NiPt2PdGe2 (P3m1, No. 156), (11-20) surface, t_film = 4.0 Å; HISS; theoretical Eg 0.00 eV
VO2 (I4/m, No. 87), (100) surface, t_film = 15.0 Å; r2SCAN; theoretical Eg 0.00 eV; vs experiment: bulk VO2 (P21/c): band gap 0.6 eV
HfAu4 (Fmmm); WC; theoretical Eg 0.00 eV
Pt5Ge2 (C2/c, No. 15), (001) surface, t_film = 11.1 Å; HISS; theoretical Eg 0.00 eV
Mg2Pd3Zn4 (C2/m), (010) surface, 5.9 Å film; optB88-vdW; theoretical Eg 0.00 eV
ScTe3 (Cmcm, No. 63), sheet, 1-layer slab; HSE06+D3(BJ); theoretical Eg 0.00 eV
Zn6S5Se (C2), (100) surface, 11.5 Å film; LDA; theoretical Eg 1.97 eV
CrNaCs2F6 (Fm-3m, No. 225), (110) surface, t_film = 9.2 Å; r²SCAN+rVV10; theoretical Eg 2.84 eV
ZrFeOs2B2 (Cmmm); HSE06; theoretical Eg 0.00 eV
ZnFe4Hf5 (P4/mmm, No. 123), (110) surface, t_film = 8.8 Å; HSE06; theoretical Eg 0.00 eV
CrW (Pm-3m, No. 221); HSE06; theoretical Eg 0.00 eV
CoMn3Si (P213, No. 198); r2SCAN; theoretical Eg 0.00 eV
InPd2 (Pnma, No. 62), (001) surface, t_film = 8.2 Å; PBEsol; theoretical Eg 0.00 eV
Ga3AlIn2As4Sb2 (P1, No. 1); r2SCAN; theoretical Eg 0.54 eV
Mn2CoZn, (110) film, about 8 Å thick, with Hg for the outermost Zn; HSE12s; theoretical Eg 0.00 eV
TaZrO4 (P21/c, No. 14), (001) surface, t_film = 7.9 Å; PBEsol; theoretical Eg 0.00 eV
GaIr3Y2 (P63/mmc, No. 194), (10-10) surface, t_film = 14.2 Å; GAM; theoretical Eg 0.00 eV
NiV2S4 (C2/m), (010) surface, 4.8 Å film; HSE06; theoretical Eg 0.00 eV
ZnPbTe2 (P3m1, No. 156), sheet, 1-layer slab; PBEsol; theoretical Eg 1.19 eV
ilmenite-type MnNaCl3, (10-11) surface, t_film = 10.8 Å; HSE06; theoretical Eg 4.88 eV
AgBaSi (Immm, No. 71), (100) surface, t_film = 8.9 Å; r²SCAN+SOC; theoretical Eg 0.00 eV
GaZn2Co2 (P4/mbm, No. 127), (100) surface, t_film = 8.8 Å; HSE06; theoretical Eg 0.00 eV
Ni4La2P3 (I-4m2, No. 119); r²SCAN+rVV10; theoretical Eg 0.00 eV
ZrGe (Pnma); PBEsol; theoretical Eg 0.00 eV; vs experiment: band gap 0 eV (metallic, no gap)
Pd4CaP2 (P42/mnm, No. 136), (001) surface, t_film = 3.7 Å; PBEsol; theoretical Eg 0.00 eV
V2ScLuO8 (I-4, No. 82); r2SCAN; theoretical Eg 2.80 eV
TiTaCo2Al4 (P4mm); vdW-DF; theoretical Eg 0.00 eV
BaCaAu2 (P4/mmm); SOGGA; theoretical Eg 0.00 eV
YLa3Si4 (Amm2, No. 38); HISS+SOC; theoretical Eg 0.00 eV
PtSe (P42/m); GW (G0W0@r²SCAN); theoretical Eg 0.66 eV
Ti3TaC2N2 (R-3m), (11-20) surface, 6.1 Å film; PBEsol; theoretical Eg 0.00 eV
La3FeGa3Ge2 (P-62m), (10-10) surface, 18.5 Å film; HSE03; theoretical Eg 0.00 eV